DFT results

Crystal; Symmetry; Theory; Result
C26H12N4S2; P-1; r2SCAN+rVV10; "S 3p orbital occupancy per atom 3.8; S 3p-band center vs. VBM (occupied states) -3.69 eV"
GaIn₅Sr₆; No. 65; r²SCAN; theoretical band gap Eg 0.00 eV
DyNa₃S₆Tb₂; No. 12; r²SCAN; "effective mass of electrons along the crystallographic b axis 0.48 m₀; effective electron mass in the a direction 0.49 m₀; conduction-band effective mass normal to the (001) plane 0.71 m₀"
AgCuPdPt; No. 160; r²SCAN; "G-modulus 58.1 GPa; Young's modulus E 157 GPa; ν 0.35; density 13.3 g/cm³; inverse volume compressibility 175 GPa; A^U 0.66"
C4H4N8O2; P21/c; r2SCAN+rVV10; "C 2p orbital occupancy per atom 2.1; C 2p-band center vs. VBM (occupied states) -6.21 eV; H 1s orbital occupancy per atom 0.6; H 1s-band center vs. VBM (occupied states) -7.78 eV; O 2p orbital occupancy per atom 4.7; O 2p-band center vs. VBM (occupied states) -3.34 eV"
B₂CTh; No. 166; r²SCAN; mean imaginary dielectric constant ε₂ due to interband transitions at wavelengths of 800 to 2500 nm 16
Ti2VO3(PO4); P1; r2SCAN+U; total magnetic moment per atom 0.00 μB per atom
C₂Sc₄Se; No. 63; r²SCAN; "average Bader volume of Sc 11.3 Å³; average Bader volume of C 19.1 Å³; average Bader volume of Se 28.6 Å³"
Au₃Ca₂Pd₃; No. 47; r²SCAN; "CIE 1976 lightness 76; a* value 4; color parameter b* 2; C* 4"
AsLa₂Se; No. 141; r2SCAN+rVV10; "interband part of Im ε(ω) at a photon energy of 3 eV 4.8; interband part of Im ε(ω) at a photon energy of 5 eV 7.2"
Cs2NaSe2; C2/m; r2SCAN+rVV10 shifted to the HSE06 gap; "long-wavelength refractive index 2.00; electronic dielectric constant 4.00; n(589 nm) 2.23; long-wavelength Δn 0.158; refractive-index anisotropy at 589 nm 0.353; direct absorption edge (α = 1 μm⁻¹) 2.14 eV"
Hf5Ru4Cu; P4/mmm; r²SCAN; "CIE 1976 lightness 76; a* value -1; color parameter b* 5; C* 5"
Ge₃Zr; No. 63; r²SCAN; "average Bader volume of Zr 14.6 Å³; average Bader volume of Ge 19.6 Å³"
CuMn2GeS4; I-42m; r²SCAN; "EFG Vzz (Cu) 1.51 ×10²¹ V/m²; ηQ(Cu) 0.00; magnitude of e²qQ/h at the Cu site 8.05 MHz; highest nuclear quadrupole resonance frequency of copper 4.03 MHz; EFG Vzz (Mn) -0.54 ×10²¹ V/m²; ηQ(Mn) 0.00"
Co₂Fe₆N; No. 139; r²SCAN; "σ_abs/V for a small spherical nanoparticle in water at λ = 400–700 nm 13 μm²/μm³; σ_abs/V for a small spherical nanoparticle in water at λ = 700–1350 nm 4.6 μm²/μm³"
AuPt₃; No. 221; r²SCAN; "reflectance at a wavelength of 450 nm 65 %; reflectance at a wavelength of 550 nm 72 %; reflectance at a wavelength of 633 nm 74 %; reflectance at a wavelength of 650 nm 74 %"